Calculated properties

r2SCAN+U+rVV10 gives Li5V2Mo3O10 (space group P-1) a volume of 9.6 Å³/atom.